Calculated properties

## CrVN in P3̄1m, superlattice, 2/2 stacking
DFT (PBEsol) results
compression modulus: 303 GPa

## InScN₂ in Pmm2, superlattice, 3/3 stacking
SevenNet-0 (machine-learned potential) results
compression modulus: 128 GPa

## CuPd₂Fe in P4/mmm
MACE-MPA-0 (machine-learned potential) results
compression modulus: 159 GPa

## Cu₄AgCo in Amm2, superlattice, 1/1 stacking
EAM (force field) results
compression modulus: 122 GPa

## Co₈RhPt in P2₁/m, superlattice, 2/2 stacking
MACE-MPA-0 (machine-learned potential) results
compression modulus: 209 GPa

## PbTi₃ in Pm3̄n
MACE-MPA-0 (machine-learned potential) results
compression modulus: 106 GPa

## ScNaS₂ in P3m1
MACE-MPA-0 (machine-learned potential) results
compression modulus: 48 GPa

## Ga₂AuPdZr₂ in P3̄m1, superlattice, 2/2 stacking
DFT (PBEsol) results
compression modulus: 140 GPa

## CaMgPb2P4 in I-4, 1 + 1 superlattice
PET-OMAD-S+D3(BJ) (machine-learned potential) results
compression modulus: 49 GPa

## InCuAgSc in F4̄3m
PET-MAD-S 1.6 (machine-learned potential) results
compression modulus: 84 GPa

## PdCd4Au2 in P-4m2
PET-MAD-S 1.6 (machine-learned potential) results
compression modulus: 85 GPa

## CdZnSe₂ in R3m, superlattice, 2/2 stacking
Stillinger-Weber (force field) results
compression modulus: 60 GPa

## Ba2TaNbO6 in Pmma, 2 + 2 superlattice
MACE-MPA-0 (machine-learned potential) results
compression modulus: 158 GPa

## MnCrTi in I4mm
PET-OMat-S (machine-learned potential) results
compression modulus: 181 GPa

## CrVTi₁₀ in P6̄2m, superlattice, 1/1 stacking
SevenNet-0 (machine-learned potential) results
compression modulus: 118 GPa

## PbCsP in R3m
PET-OMAD-S (machine-learned potential) results
compression modulus: 21 GPa